First-principles data

According to PBEsol, Ge substituting for Ga in zinc-blende GaAs (F-43m) (1 in 16) (remark: doubtful) has a substitutional energy of 1.3 eV.
At the rev-vdW-DF2 level, a two-dimensional structure of orthorhombic ordered W0.5Mo0.5O3 (#31) (2 layers) shows a VBM depth below vacuum of 9.0 eV.
According to PW91, a two-dimensional structure of hexagonal boron nitride (BN) (#187) (5 layers) has a directionally averaged hole effective mass (harmonic mean) of 6.359 mₑ.
According to PBE, rocksalt lead(II) selenide (remark: doubtful: it includes the strain energy of another functional's geometry) has a ΔEf of -0.5 eV atom⁻¹. When it is measured, the formation enthalpy is -102.9 kJ/mol (298 K).
At the HSE06@PBE level, a (010) slab of orthorhombic ordered Hf0.5Zr0.5O2 (#59) (7.2 Å film) shows a VBM depth below vacuum of 7.2 eV.
According to r²SCAN+rVV10, a (100) slab of orthorhombic Ti2CSi (#31) (4.5 Å film) has a near-Fermi-level density of states (DOS, window half-width ≈ 0.2 eV) of 0.666 states/eV per atom.
According to rigid-ion Morse (force field), the (100) surface of MgZn3O4 (Imm2) (3.5 Å film) has an E_surf of 1.1 J/m².
At the PBEsol level, neutral antisite titanium on the silicon sublattice (TiSi) in C54 titanium disilicide (#70) (36-atom cell, Si-rich) shows a defect formation energy of 3.1 eV.